compound; system; method; remark; result
Si–O bond cleavage in the low-k organosilicate cluster model Si(CH3)2(OH)–OSiH3 by OH⁻ with N(CH3)4⁺ in aqueous solution; reactants plus 3 explicit H2O, preformed etchant complex conc. 1 M, associative mechanism; ωB97M-V/SMD//B3LYP-D4; this method missed its lab check; "ΔG‡(25 °C, largest rise from reactants or any earlier minimum) 62.1 kJ/mol; per-bond log10 TST rate (rate in s⁻¹) for 1 M preassociated etchant at T = 25 °C 1.9"
Si(100)-(2×1), with one F on each dimer atom; "C atom (in C2H5O; bonded to 3 H and C) of reacted Si(OEt)4 (split into C6H15FO3Si (with F from the slab, with no bond to the surface) and C2H5O (on Si)), coverage 0.85 per nm²"; r2SCAN on r2SCAN+rVV10 geometries; other products may be lower; "Q_Bader of C (ground state) 0.13 e; QTAIM charge of C in the presence of the core hole, including the hole's charge -1.08 e; change in adsorbate Bader electron population from the ground state to the core-hole state (overestimates electron transfer) 0.11"